Simulation summary

formula & space group & method & remark & result \\
\hline
RuNiGeSi & P21 & PET-OMat-S (machine-learned potential) & - & volume per atom 13.0 A^3/atom \\
Ba2ZrTiO6 & Amm2 & PET-MAD-S 1.6+D3(BJ) (machine-learned potential) & - & lowest q = 0 optical phonon frequency ν_opt (minus sign if imaginary) 93.04 1/cm \\
LiNaO & I4/mmm, No. 139 & HSE06 & - & calculated bandgap 1.46 eV \\
HgTi3 & Pm-3m & MACE-MPA-0 (machine-learned potential) & without LO-TO splitting & top zone-centre optical mode 167 1/cm \\